Computed values

r²SCAN run on BiIn₄Mg₃ in C2/m finished: real part of the dielectric constant at a wavelength of 633 nm = -33, ε_2 at 633 nm = 21
r²SCAN run on La2CoAgGa in P21/m finished: Co–Co nearest-neighbor distance = 2.43 Å, minimum Co–Ga interatomic distance = 2.43 Å, minimum La–Co interatomic distance = 2.59 Å, minimum Ag–Ga interatomic distance = 2.74 Å